Task: estimate the r²SCAN+rVV10 with HSE06 band edges result for In on Cd's site in wurtzite CdS (P63mc) (with the pure elements as reservoirs) (remark: not checked against measurements).
Answer: formation energy with Fermi level in mid gap -0.38 eV and most stable charge with Fermi level in mid gap 1 e

Task: estimate the DFT-HSE06 result for the point defect Ga_{W} in tungstenite (WS2) (No. 194) (with the pure elements as reservoirs) (remark: a lower state may be missing; a hybrid suits this metal reservoir poorly; not checked against measurements).
Answer: formation energy with Fermi level in mid gap 4.53 eV, most stable charge with Fermi level in mid gap -1 e, formation energy with Fermi level at valence band top (charge 0) 4.87 eV and formation energy with Fermi level at valence band top (charge -1) 5.32 eV

Q: What does r²SCAN with HSE06 band edges give for the point defect I_{Si} in B20 RuSi (with the pure elements as reservoirs) (remark: an unsure finite-size correction; not checked against measurements)?
A: The formation energy with Fermi level in mid gap is 6.03 eV and the most stable charge with Fermi level in mid gap is 2 e.

Q: What does r²SCAN with HSE06 band edges give for the point defect Sc_{Ti} in rutile TiO2 (with the pure elements as reservoirs) (remark: not checked against measurements)?
A: The formation energy with Fermi level in mid gap is 0.12 eV and the most stable charge with Fermi level in mid gap is -1 e.

Q: What does DFT-HSE06 give for the point defect Li_{Zn} in zinc blende ZnSe (No. 216) (with the pure elements as reservoirs) (remark: not checked against measurements)?
A: The formation energy with Fermi level in mid gap is -0.26 eV, the most stable charge with Fermi level in mid gap is -1 e and the formation energy with Fermi level at valence band top (charge -1) is 0.95 eV.

Q: What does DFT-HSE06 give for interstitial Zn in hexagonal La2O3 (P-3m1) (with the pure elements as reservoirs) (remark: a lower state may be missing; not checked against measurements)?
A: The formation energy with Fermi level in mid gap is 2.38 eV, the most stable charge with Fermi level in mid gap is 2 e, the formation energy with Fermi level at valence band top (charge +2) is -2.89 eV, the formation energy with Fermi level at valence band top (charge 0) is 4.43 eV and the formation energy with Fermi level at valence band top (charge -3) is 18.33 eV.

Task: estimate the rev-vdW-DF2 with HSE06 band edges result for the point defect Hf_{Al} in wurtzite AlN (No. 186) (with the pure elements as reservoirs) (remark: not checked against measurements).
Answer: formation energy with Fermi level in mid gap 0.85 eV and most stable charge with Fermi level in mid gap 1 e

Task: estimate the DFT-HSE06 result for the point defect Mg_{i} in 2H-MoTe2 (with the pure elements as reservoirs) (remark: a lower state may be missing; not checked against measurements).
Answer: formation energy with Fermi level in mid gap 0.65 eV, most stable charge with Fermi level in mid gap 2 e, formation energy with Fermi level at valence band top (charge +2) -0.56 eV, formation energy with Fermi level at valence band top (charge +1) 0.31 eV and formation energy with Fermi level at valence band top (charge 0) 1.36 eV

Task: estimate the r²SCAN with HSE06 band edges result for interstitial C in B-Ta2O5 (C2/c) (in the growth that favours it most, with chemical potentials relative to the elements of 0 eV for C) (remark: a lower state may be missing; not checked against measurements).
Answer: formation energy with Fermi level in mid gap 0.56 eV

Q: What does DFT-HSE06 give for O on Ge's site in GeSi3 (P-4m2) (an ordered alloy, with the pure elements as reservoirs) (remark: not checked against measurements)?
A: The formation energy with Fermi level in mid gap is -0.45 eV, the most stable charge with Fermi level in mid gap is 0.00 e, the formation energy with Fermi level at valence band top (charge 0) is -0.45 eV and the formation energy with Fermi level at valence band top (charge -1) is 0.33 eV.

Task: estimate the DFT-HSE06 result for Ge on Te's site in alpha-TeO2 (P41212) (with the pure elements as reservoirs) (remark: not checked against measurements).
Answer: formation energy with Fermi level in mid gap -0.82 eV, most stable charge with Fermi level in mid gap 0.00 e, formation energy with Fermi level at valence band top (charge 0) -0.82 eV and formation energy with Fermi level at valence band top (charge -2) 4.59 eV

Q: What does rev-vdW-DF2 with HSE06 band edges give for the point defect Cu_{Ti} in tetragonal perovskite BaTiO3 (with the pure elements as reservoirs) (remark: the perfect host is probably unstable at 0 K; not checked against measurements)?
A: The formation energy with Fermi level in mid gap is 8.56 eV and the most stable charge with Fermi level in mid gap is -2 e.

Q: What does r²SCAN+rVV10 with HSE06 band edges give for the point defect Sb_{Mo} in 2H-MoSe2 (with the pure elements as reservoirs) (remark: not checked against measurements)?
A: The formation energy with Fermi level in mid gap is 4.55 eV and the most stable charge with Fermi level in mid gap is -1 e.

Task: estimate the rev-vdW-DF2 with HSE06 band edges result for the point defect B_{O} in tetragonal HfO2 (with the pure elements as reservoirs) (remark: an unsure finite-size correction; not checked against measurements).
Answer: formation energy with Fermi level in mid gap 2.21 eV and most stable charge with Fermi level in mid gap 5 e

Task: estimate the r²SCAN with HSE06 band edges result for the point defect Hf_{Zn} in inverse spinel Zn2SnO4 (No. 91) (on the 4a site with 6 O neighbours at a mean 2.13 Å, with the pure elements as reservoirs) (remark: not checked against measurements).
Answer: formation energy with Fermi level in mid gap -6.48 eV and most stable charge with Fermi level in mid gap 2 e

Q: What does DFT-HSE06 give for the point defect Sc_{Ga} in wurtzite GaN (No. 186) (with the pure elements as reservoirs) (remark: a hybrid suits this metal reservoir poorly; not checked against measurements)?
A: The formation energy with Fermi level in mid gap is -1.99 eV, the most stable charge with Fermi level in mid gap is 0.00 e and the formation energy with Fermi level at valence band top (charge 0) is -1.99 eV.

Task: estimate the rev-vdW-DF2 with HSE06 band edges result for the point defect Cl_{As} in zinc blende InAs (with the pure elements as reservoirs) (remark: not checked against measurements).
Answer: formation energy with Fermi level in mid gap -0.91 eV and most stable charge with Fermi level in mid gap 2 e

Task: estimate the r²SCAN with HSE06 band edges result for the point defect Li_{Zn} in wurtzite ZnO (No. 186) (with the pure elements as reservoirs) (remark: not checked against measurements).
Answer: formation energy with Fermi level in mid gap 0.53 eV and most stable charge with Fermi level in mid gap -1 e

Q: What does DFT-HSE06 give for interstitial Li in rutile MgF2 (P42/mnm) (with the pure elements as reservoirs) (remark: a lower state may be missing; not checked against measurements)?
A: The formation energy with Fermi level in mid gap is -1.91 eV, the most stable charge with Fermi level in mid gap is 1 e and the formation energy with Fermi level at valence band top (charge +1) is -6.64 eV.

Task: estimate the r²SCAN with HSE06 band edges result for C on B's site in zinc-blende BP (F-43m) (with the pure elements as reservoirs) (remark: not checked against measurements).
Answer: formation energy with Fermi level in mid gap 2.27 eV and most stable charge with Fermi level in mid gap 1 e

Task: estimate the DFT-HSE06 result for Cr on Mo's site in 2H-MoS2 (P63/mmc) (with the pure elements as reservoirs) (remark: a hybrid suits this metal reservoir poorly; not checked against measurements).
Answer: formation energy with Fermi level in mid gap 1.73 eV, most stable charge with Fermi level in mid gap 0.00 e, formation energy with Fermi level at valence band top (charge 0) 1.73 eV and formation energy with Fermi level at valence band top (charge -1) 2.58 eV

Task: estimate the DFT-HSE06 result for the point defect Mg_{Ga} in zinc blende GaSb (with the pure elements as reservoirs) (remark: an unsure finite-size correction; not checked against measurements).
Answer: formation energy with Fermi level in mid gap 0.11 eV, most stable charge with Fermi level in mid gap -1 e and formation energy with Fermi level at valence band top (charge -1) 0.55 eV

Task: estimate the rev-vdW-DF2 with HSE06 band edges result for interstitial Cu in ZrSiO4 (I41/amd) (with the pure elements as reservoirs) (remark: a lower state may be missing; not checked against measurements).
Answer: formation energy with Fermi level in mid gap 2.85 eV and most stable charge with Fermi level in mid gap 1 e

Task: estimate the DFT-HSE06 result for the point defect As_{F} in rhombohedral AlF3 (with the pure elements as reservoirs) (remark: not checked against measurements).
Answer: formation energy with Fermi level in mid gap 9.82 eV, most stable charge with Fermi level in mid gap 1 e, formation energy with Fermi level at valence band top (charge +4) -7.03 eV, formation energy with Fermi level at valence band top (charge +3) -3.57 eV, formation energy with Fermi level at valence band top (charge +2) 0.02 eV and formation energy with Fermi level at valence band top (charge +1) 4.56 eV